{"compound": "(44-83) twin–matrix interface in TaN (structure type WC)", "method": "r2SCAN + Landauer transport", "remark": "this method missed its lab check on pure metals' clean boundaries; a lower structure may exist; sensitive to the cell, as the crystal has few channels", "RA of the spin-up channel alone [fΩ m²]": 108, "spin-down specific resistance [fΩ m²]": 196}
{"compound": "GaAl3P4", "space_group": "P-43m, #215", "system": "Pt_i, alloy with ordered site occupancies", "method": "DD-RSH-CAM", "nearest-neighbor Pt-P distance (charge state +2) [angstrom]": 2.16, "nearest-neighbor Pt-P distance (charge state +1) [angstrom]": 2.24, "nearest-neighbor Pt-P distance (charge state 0) [angstrom]": 2.48}
{"compound": "polar orthorhombic hafnia", "space_group": "Pca21, #29", "system": "Al_Hf, M_tot = 1 μ_B at q = 0, M_tot = 0 μ_B at q = -1", "method": "HISS", "remark": "the same atoms are lower as another defect; such values missed their lab check", "E_rel (q = 0, from the q = -1 geometry) [eV]": 1.55, "S_HR in charge state 0, from the geometry of charge state -1": 48, "effective harmonic phonon energy of the q = 0 potential energy curve in the 0/-1 configuration coordinate diagram [meV]": 28, "E_rel (q = -1, from the q = 0 geometry) [eV]": 1.62, "S_HR in charge state -1, from the geometry of charge state 0": 47, "effective harmonic phonon energy of the q = -1 potential energy curve in the 0/-1 configuration coordinate diagram [meV]": 31}
{"compound": "amorphous Al2O3 with 7.2 F per nm²", "system": "etch step *AlF2 + *O + HF(g) + H2O(g) → *AlF2-F + *O-H + H2O(g), where F is shared with Al (HF splitting its H-F bond over AlF2 and O, with H2O as the proton's relay), at a site with one Al that starts bonded to F at 1.65, F at 1.72, O at 1.79 and O at 1.82 Å, 1.11 nm² cell", "method": "HSE06-D3(BJ)//r2SCAN+rVV10", "remark": "not checked against measurements; a higher saddle may lie on the way; one patch of a glass that a learned potential made; one site of one small amorphous model; other bonds change too; the barrier may be largely the molecule's release from another site; the molecule first splits at other atoms; the saddle covers only a later part of the step; the surface is metastable, as it has a lower form", "E_act (adsorbed reactants → TS) [eV]": 0.71, "relative TS energy (separated reactants = 0) [eV]": -1.44}
{"compound": "InGaZnO4", "system": "recoiling O atom, layered, Ga/Zn-ordered structure, axes b < a < c, bonded to 2 Ga and 2 Zn, 182-atom cell at 0 K, kicked along [0.08 1 0.03], 40° from pointing at a bonded neighbour, on a line that passes 0.6 Å from the O atom 3.2 Å ahead, one trajectory after a recoil of 17.2 eV", "method": "r2SCAN molecular dynamics", "remark": "may be off, as a trajectory didn't conserve energy well", "distance between the recoiling atom and its original site 312.66 fs into the recoil [angstrom]": 3.84, "distance between the recoiling atom and its original site 470.16 fs into the recoil [angstrom]": 3.69}
{"compound": "single Zr adatom at a close-packed step of Ir(100)", "method": "transition-state theory on RPBE with r2SCAN+rVV10's prefactor", "remark": "the same calculation in r2SCAN+rVV10 missed its lab check on barriers", "intralayer hop rate per path on the terrace, 25 °C [s⁻¹]": 0.00022, "intralayer hop rate per path on the terrace, 100 °C [s⁻¹]": 0.38, "intralayer hop rate per path on the terrace, 250 °C [s⁻¹]": 1800, "intralayer hop rate per path on the terrace, 400 °C [s⁻¹]": 200000}
{"compound": "Al(C2H5)2(dmap) adsorbed on Al/Cu-terminated η2-CuAl(001) (axes b < c < a)", "system": "dmap: 1-dimethylamino-2-propoxide", "method": "detailed balance with unit sticking on r2SCAN+rVV10//rev-vdW-DF2", "remark": "the same calculation in rev-vdW-DF2 missed its lab check on binding energies", "log10 k_des (s⁻¹) at 200 °C": -5.4, "log10 k_des (s⁻¹) at 300 °C": -1.1, "log10 k_des (s⁻¹) at 400 °C": 1.8}
{"compound": "Si2Cl6* dissociation to SiCl2SiCl3* + Cl* over Br-precovered (8.8 nm⁻²), Si-terminated C54-TiSi2(111)", "system": "slab cell with a surface area of 1.36 nm²", "method": "r2SCAN+rVV10//rev-vdW-DF2", "remark": "the same calculation in rev-vdW-DF2 missed its lab check on clean surfaces' barriers; the surface itself rearranges; the layer rearranges into a lower form than its reference; the layer has a lower arrangement that the search missed; the barrier may be too high, as the path starts above the reactants' lowest state; counts from the reactant's rearranged layer; the top may be too high, as its layer is in a higher form than the reactant's; the search may have missed a lower arrangement of the layer; may include a further rebuilding of the surface; the layer is metastable; the barrier may be too low, as DFT didn't follow the whole path", "activation energy from the adsorbed reactant [eV]": 3.42}
{"compound": "cubic yttria", "system": "Ge_Y-O_i pair, lowest-energy configuration for each charge state", "method": "DD-r2SCAN", "remark": "the supercell may bias an open shell's anisotropy; not checked against measurements", "min. slope of formation energy vs. (001) biaxial tensile strain across orientational variants of the defect, q = +2, E_F = VBM [meV/%]": 13, "biaxial strain coefficient of the defect formation energy ((001) plane, tensile positive), highest value over all orientations, charge state +2, Fermi energy at the valence-band edge [meV/%]": 67, "strain sensitivity of the defect formation energy under [110] uniaxial tensile stress, signed minimum over orientations (q = +2, Fermi level at VBM) [meV/%]": -33, "strain coefficient of the formation energy (tension positive) for uniaxial loading along [110] with free lateral relaxation, most positive over orientations, charge +2, Fermi level at E_V [meV/%]": 44}
{"compound": "β-Ga2O3 (010) surface without adsorbates", "system": "surface O atom (bonded to Ga, and to Ta of the adsorbate; level with the adsorbate-free surface's top heavy atom) beside reacted TaCl5 (split into Cl4Ta (on Ga and O) and Cl (on Ga)), surface concentration Γ = 0.73 nm⁻²", "method": "r2SCAN+rVV10", "remark": "the surface is metastable, as it has a lower form; other products may be lower", "O-Ga bond distance [angstrom]": 1.87, "d(O–Ta_ads) [angstrom]": 1.85}
{"compound": "Al8SbAs7", "space_group": "F-43m, #216", "system": "Sr_Al, ordered-alloy host, Wyckoff position 16e, coordinated by 4 As atoms (mean bond length 2.48 Å)", "method": "r2SCAN with HSE06 band edges + a polaron self-interaction correction", "remark": "may be too deep; this method missed its lab check", "transition level ε(0/-) measured from the VBM [eV]": 0.48, "transition level ε(0/-) measured down from the CBM [eV]": 1.17}
{"compound": "Si3N4 on Si(001)", "system": "Si atom (bonded to 4 N at 1.69 to 1.79 Å; 2.8 Å from the defect's centre; 3.1 Å into the amorphous Si3N4 from the interface) at interstitial H (charge +1; 4.2 Å into the amorphous Si3N4 from the interface) in a stack", "method": "HSE06 ΔSCF", "remark": "atoms' shifts narrowly missed their lab check; one small model of the interface; the frozen core made Si's shifts 12% too large in test molecules", "Si 2p core-level shift relative to the same atom in the defect-free structure [eV]": 0.38}